a (10-11) grain boundary in Ru with C at interstitial site 1, in a 2-fold supercell was studied in r2SCAN (CP2K, on a learned potential's structure, mesh ang: 28, transmission mesh ang: 130), where its specific resistance equals 0.54 fΩ m².
a Σ = 11 (332) boundary in tungsten with Si replacing the host atom at its most spacious site plus interstitials B at position 2 and F at position 3 was studied in LDA (SIESTA, on a learned potential's structure, single-ζ), where its specific resistance equals 1.986 fΩ m².
the Cu Σ13(134) GB with interstitial O at site 1 was studied in r2SCAN (CP2K, on a learned potential's structure, mesh ang: 28, transmission mesh ang: 130), where its specific resistance equals 0.55 fΩ m².
a Σ3(111) grain boundary in Mo with S for its roomy atom and C for its tight atom was studied in r2SCAN (CP2K, on a learned potential's structure, mesh ang: 28, transmission mesh ang: 130), where its specific resistance equals 1.612 fΩ m².
Within r2SCAN (our DFT code, on a learned potential's structure, mesh ang: 28, transmission mesh ang: 130), a Σ5 (310) boundary in copper containing a substitutional sulfur impurity at the expanded site is found to have a specific resistance of 0.899 fΩ m².
Within LDA (CP2K, on a learned potential's structure, mesh ang: 28, transmission mesh ang: 130), the O-doped Mo Σ17(530) grain boundary (spacious substitutional site) is found to have a specific resistance of 1.112 fΩ m².
the S-decorated Σ19(116) Mo grain boundary (boundary model 2, interstitial site 2) was studied in r2SCAN (our DFT code, on a learned potential's structure, lead ang: 27, mesh ang: 28, transmission mesh ang: 130), where its specific resistance equals 1.192 fΩ m².
a Σ5(310) GB in Cu was studied in r2SCAN (CP2K, on a learned potential's structure, mesh ang: 28, transmission mesh ang: 130), where its specific resistance equals 0.151 fΩ m².
the O-doped Ru (20-21) GB (interstitial site 3) was studied in r2SCAN (our DFT code, on a learned potential's structure, cutoff ev: 520, lead ang: 27, mesh ang: 28, transmission mesh ang: 130), where its specific resistance equals 0.567 fΩ m².
Within r2SCAN (our DFT code, on a learned potential's structure, cutoff ev: 600, lead ang: 30, mesh ang: 40, transmission mesh ang: 150), a Σ11(113) grain boundary in rhodium with silicon replacing the host atom at the small-volume site is found to have a specific resistance of 0.735 fΩ m².
Within r2SCAN (CP2K, on a learned potential's structure, transmission mesh ang: 130), the Σ = 11 (332) boundary in molybdenum is found to have a specific resistance of 0.829 fΩ m².
a (10-11) Ru GB with S solute occupying the substitutional site with less free volume was studied in r2SCAN (CP2K, on a learned potential's structure, mesh ang: 28, transmission mesh ang: 130), where its specific resistance equals 0.768 fΩ m².
a (10-11) grain-boundary interface in ruthenium was studied in LDA (CP2K, unrelaxed, basis: double-ζ polarised, f shell: True, grid ry: 600, mesh ang: 40, reach ang: 12, transmission mesh ang: 220), where its specific resistance equals 0.288 fΩ m².
Within LDA (CP2K, on a learned potential's structure), a Σ3(111) grain boundary in Mo with O at interstitial site 1 and C at interstitial site 3 is found to have a specific resistance of 1.797 fΩ m².
Within LDA (CP2K, on a learned potential's structure, grid ry: 600, mesh ang: 28, transmission mesh ang: 130), a (11-21) grain boundary in Ru with S in hole 1 and O in hole 3 is found to have a specific resistance of 0.982 fΩ m².
Within LDA (SIESTA, on a learned potential's structure, single-ζ), the W Σ13(510) GB with interstitial Cl at site 1 is found to have a specific resistance of 1.805 fΩ m².